Simulation summary

hydroxylated (101) surface of α-cristobalite SiO2, 4.9 OH nm⁻², all single silanols, reaction O-MoCl4* + MeOH → O-MoCl3(OMe)* + HCl (co-reactant's ligand exchange; following O-H* + MoCl5 → O-MoCl4* + HCl; the grafted Mo is bonded to one O of the surface), periodic surface cell, 1.63 nm²; transition-state theory on rev-vdW-DF2//r²SCAN+rVV10 (remark: r2SCAN+rVV10 missed its lab check on barriers; the products lie above the transition state; the saddle may be that of another motion); log k (base 10, s⁻¹) referenced to the adsorbed state, T = 400 °C: 8.2
silicon (110) passivated with hydrogen except at the sites involved, reaction SiH2CH3* + H* → SiH2* + CH4(g) (elimination from an adsorbed fragment; the group's CH3 leaves with the other site's H) at two bonded surface atoms (Si-SiH2CH3 and Si-H), slab area 1.25 nm² per cell; transition-state theory on rev-vdW-DF2//r²SCAN+rVV10 (remark: not checked against measurements); decadic logarithm of the unimolecular rate constant in s⁻¹ for barrier crossing at 400 °C: -6.1; decadic logarithm of the unimolecular rate constant in s⁻¹ for barrier crossing at 600 °C: -1.5; decadic logarithm of the unimolecular rate constant in s⁻¹ for barrier crossing at 800 °C: 1.3; decadic logarithm of the unimolecular rate constant in s⁻¹ for barrier crossing at 1000 °C: 3.3
H/Si(001)-(2×1), H-covered everywhere but the reaction site, reaction CH3* + H* → CH4(g) (recombinative desorption) at the two atoms of one dimer (Ge-CH3 and Ge-H), periodic surface cell, 2.36 nm²; transition-state theory on ωB97M-V//r²SCAN+rVV10 (remark: r2SCAN+rVV10 missed its lab check on barriers); common logarithm of the reaction rate constant over the barrier (s⁻¹) at T = 400 °C: -7.0; common logarithm of the reaction rate constant over the barrier (s⁻¹) at T = 600 °C: -2.3; common logarithm of the reaction rate constant over the barrier (s⁻¹) at T = 800 °C: 0.7; common logarithm of the reaction rate constant over the barrier (s⁻¹) at T = 1000 °C: 2.7